Simulation summary

DFT (PBEsol) predicts that TaCrNi6 in Pmm2 has a formation energy of -0.19 eV/atom.
PET-MAD-S 1.6 (machine-learned potential) predicts that Zr₂Sn in P4/nmm, tetragonal has an elastic constant C44 of 45.15 GPa and a Poisson's ratio (Hill average) of 0.327.
r²SCAN+rVV10 gives Ti₂WMoSe₈ in Cm, monoclinic a mean distance from the W site to its 6 nearest neighbours of 2.539 Å.
DFT-LDA gives TaPtS2Se2 in Pm a density of states within about 0.2 eV of the Fermi level of 0.522 states/eV per atom.
DFT (PBEsol) gives AgAlTiTe₄ in I4̄, tetragonal a theoretical smallest direct gap of 0.933 eV.
rVV10 gives SnVS3Se in Pm a volume of 22.0 Å³/atom.
DFT (PBEsol) gives RbSmO₂ in R3̄m, rhombohedral (-1.5% [0001] uniaxial strain) a magnetic moment of 1.25 μB/atom.
r2SCAN meta-GGA gives Sc₄GeSe₃ in P2/c, monoclinic a density of states within about 0.4 eV of the Fermi level of 0.426 states/eV per atom and an energy relative to the I4/mmm order of 1.451 meV/atom.
HSE06 hybrid DFT predicts that Zr₃AlSe in Cmcm, orthorhombic (lattice parameters set to Zr₃AlS values) has a density of states within about 0.2 eV of the Fermi level of 0.511 states/eV per atom.
r2SCAN meta-GGA gives BaSrH₂Br₄ in P1, triclinic (P1 ordering, 67% unlike pairs) a density of 3.977 g/cm³, a mean distance to the nearest neighbour of 2.463 Å, a lattice constant a of 7.734 Å, a lattice constant b of 8.503 Å and a lattice constant c of 11.47 Å.
r2SCAN meta-GGA gives RuRh in P3̄m1, trigonal (+3% [112̄0] uniaxial strain) a density of states within about 0.2 eV of the Fermi level of 1.193 states/eV per atom, an energy relative to the unstrained cell of 14.67 meV/atom and a uniaxial stress, positive in tension of 11.20 GPa.
PBEsol+DMFT predicts that Ir₂MnZn₅ in I4/mmm, tetragonal has a largest lasting moment of a d shell in the paramagnet of 3.336 μB and a largest instantaneous moment of a d shell of 3.497 μB.
LAK gives NaRuFeP₂ in F222, orthorhombic (F222 ordering) (remark: doubtful: it includes the strain energy of another functional's geometry) a formation energy of -0.38 eV/atom.
HSE06 hybrid DFT predicts that Cu2PbSnSeTe3 in Ama2 (on the lattice of Cu2CdSnSeTe3) has a theoretical band gap of 1.09 eV.
HSE06+D3(BJ) gives Ta₂SnS₆ in P1, triclinic (P1 ordering) a theoretical band gap of 0.61 eV.
DFT-LDA gives Ba₂ScMoO₆ in C2/m, monoclinic (lattice parameters set to Ca₂ScMoO₆ values) a density of states within about 0.2 eV of the Fermi level of 0.240 states/eV per atom.
DFT (PBEsol) predicts that K₂LiAgPbO₄ in Cm, monoclinic (remark: doubtful: the gap is so narrow that the bands may be inverted) has an electron effective mass of 0.34 m_e.
DFT (PBEsol) predicts that Ru₄Co₃ in I4/mmm, tetragonal has a density of states within about 0.2 eV of the Fermi level of 1.263 states/eV per atom, a spin polarisation near the Fermi level of -7.10 % and a largest spin moment on one atom of 1.256 μB.
HSE12s gives Rh₄CoSi₂ in R3̄m, rhombohedral (120° spin spiral) a theoretical band gap of 0.00 eV.
DFT (PBEsol) gives Sc₂Ti₂BiSb in I4mm, tetragonal a bulk modulus of 93 GPa.
PBEsol+U gives NiCdF6 in R-3 a theoretical smallest direct gap of 1.945 eV.
r2SCAN meta-GGA gives Ni₅Ag₃ in Fmmm, orthorhombic a density of states within about 0.2 eV of the Fermi level of 0.863 states/eV per atom, a spin polarisation near the Fermi level of -66.65 % and a largest spin moment on one atom of 0.678 μB.
HISS gives Sc₄SbS₃ in Pmm2, orthorhombic (remark: doubtful: the k-mesh, or the interpolation on it, may be too coarse) a density of states within about 0.2 eV of the Fermi level of 0.302 states/eV per atom.
PET-OMat-S (machine-learned potential) predicts that CaPtAl₄Ge₂ in R3̄m, rhombohedral (remark: without LO-TO splitting) has a highest zone-center phonon of 285 cm-1.
PET-MAD-S 1.6 (machine-learned potential) predicts that Zr₅Si₂C₃ in R3̄m, rhombohedral has a volume of 15.7 Å³/atom.
r2SCAN meta-GGA gives YTiPt₂ in P4/mmm, tetragonal a density of states within about 0.2 eV of the Fermi level of 0.628 states/eV per atom and a mean Fermi velocity of 4.433 10⁵ m/s.
DFT (PBEsol) predicts that BaAg₂SiSe₂Te₂ in Fmm2, orthorhombic (+3% [001] uniaxial strain) has an energy relative to the unstrained cell of 1.597 meV/atom and a uniaxial stress, positive in tension of 0.610 GPa.
MS-B86bl gives Al₄As₃N in Pm3̄m, cubic a volume of 16.2 Å³/atom.
DFT (PBEsol) gives Ti₂FeCo₂ in Immm, orthorhombic (+1% [001] uniaxial strain) a density of states within about 0.2 eV of the Fermi level of 1.253 states/eV per atom, a spin polarisation near the Fermi level of -17.11 %, a largest spin moment on one atom of 1.509 μB, an energy relative to the unstrained cell of 0.552 meV/atom and a uniaxial stress, positive in tension of 1.383 GPa.
HSE06 hybrid DFT gives Ga₂Al₂Te₅Se in P1, triclinic a formation energy of -0.55 eV/atom.
PET-OMAD-S (machine-learned potential) gives Li₂HgSiSeTe₃ in P1, triclinic a formation energy of -0.43 eV/atom.
PBEsol+SOC gives CoCu3 in Cmcm (spins up-up-down-down) a magnetic moment of 0.00 μB/atom.